First-principles data

formula  system  method  remark  activation energy for permeation, from the gas phase to the top of the easiest path through the glass [eV]  bottleneck energy of the easiest diffusion path through the glass, relative to the most stable site [eV]
reduced-density amorphous SiO2  one CO2 molecule, at one cell's bottleneck, in a ring of 12 Si and 12 O atoms, centred 2.91 Å from the nearest atom of the undisturbed glass, closest contact O to O 2.93 Å  PBE0-D3(BJ) on r²SCAN+rVV10 geometries  not checked against measurements; the glass is a bond-switching model; one of the path's saddles is unconfirmed, so the barrier may be too low; the top is approximate, as no saddle converged  -0.29  0.10
porous low-k organosilicate glass (SiCOH) with two methyl groups per three Si atoms (simulated as Si27C18O45H54)  one Xe atom, at one cell's bottleneck, centred 2.98 Å from the nearest atom of the undisturbed glass, closest contact Xe to H 3.35 Å  r²SCAN on r²SCAN+rVV10 geometries  not checked against measurements; the glass is a bond-switching model  -0.02  0.05